Simulation summary

r2SCAN meta-GGA gives Ba6Sr23 (space group Fm-3m) a magnetisation of 0.013 T and a spin polarisation at Fermi level of 11 %. r2SCAN meta-GGA gives MnCaN2 (space group Pnma) a magnetic moment of 0.00 μB/atom. r2SCAN meta-GGA gives Pd5Ba (space group P6/mmm) a shear modulus of 41.6 GPa, a Young's modulus of 111 GPa, a Poisson ratio of 0.33, a density of 9.58 g/cm³, a hydrostatic bulk modulus of 110 GPa and a universal anisotropy index of 0.32. In experiments on it, the density is 9.66 g/cm³ (CaCu5 type, X-ray density, X-ray powder diffraction). r2SCAN meta-GGA predicts that Ta3NaO8 (space group Ibam) has a theoretical least direct gap slope with log volume of -2.14 eV and a hydrostatic bulk modulus of 213 GPa. r2SCAN meta-GGA predicts that TaP2O7 (space group P21) has an effective density of valence states at 300 K of 2.4e+20 per cm³ and a distance to the next valence band of its spin of 0.01 eV. r2SCAN meta-GGA predicts that HfNa2SeS2 (space group C2/m) has a theoretical least direct gap with spin-orbit coupling of 2.52 eV. r2SCAN meta-GGA predicts that MgScSi (space group I4/mmm) has a nearest neighbours (Sc–Si) of 2.75 Å and a nearest neighbours (Mg–Mg) of 2.82 Å. r2SCAN meta-GGA predicts that Zr10Bi3Sb3 (space group P-62m) has a mean Bader charge (Zr) of 0.98 e, a mean Bader charge (Bi) of -1.54 e and a mean Bader charge (Sb) of -1.71 e. r2SCAN+rVV10 predicts that recoil-free γ-ray resonance absorption by tin-119 in SnCs2I5Cl (space group I4mm) has an isomer shift against CaSnO3 or SnO2 (Sn) of 1.33 mm/s, a quadrupole splitting (Sn) of -0.01 mm/s, a field gradient Vzz (Sn) of 0.122 ×10²¹ V/m² and a field gradient's asymmetry (Sn) of 0.00. r2SCAN meta-GGA gives BaRh (space group Cmcm) an absorption of a small sphere in water (400 to 700 nm) of 13 μm²/μm³ and an absorption of a small sphere in water (700 to 1350 nm) of 4.3 μm²/μm³. r2SCAN meta-GGA predicts that Ag3F2 (space group I4/mmm) has a reflectance (450 nm) of 19 %, a reflectance (550 nm) of 14 %, a reflectance (633 nm) of 11 % and a reflectance (650 nm) of 18 %. r2SCAN meta-GGA predicts that Dy2Cu12Ga5 (space group R-3m) has an absorption of a small sphere in water (400 to 700 nm) of 21 μm²/μm³ and an absorption of a small sphere in water (700 to 1350 nm) of 3.3 μm²/μm³. r2SCAN+rVV10 shifted to the HSE06 gap predicts that Ac2SnAt2 (space group R-3m) has a theoretical onset above band gap of 0.12 eV, an onset of direct absorption at 10 per μm of 0.85 eV, a direct absorption at 589 nm of 21 per μm and an efficiency of an ideal solar cell 0.5 μm thick by direct absorption of 21.1 %. r2SCAN meta-GGA gives Tl2U3O20I4 (space group P-1) an energy above hull of 0.0 meV/atom, a cohesive energy of 4.46 eV/atom, a density of 6.49 g/cm³ and a formation energy with spin-orbit coupling of -1.613 eV/atom. r2SCAN meta-GGA predicts that ULa3O6Cl3 (space group P63/m) has a mean Bader basin volume (La) of 18.3 Å³, a mean Bader basin volume (U) of 14.1 Å³, a mean Bader basin volume (O) of 12.4 Å³ and a mean Bader basin volume (Cl) of 26.5 Å³. r2SCAN meta-GGA gives Al3Fe4 (space group I4/mmm) a nearest neighbours (Fe–Fe) of 2.49 Å and a nearest neighbours (Fe–Al) of 2.52 Å.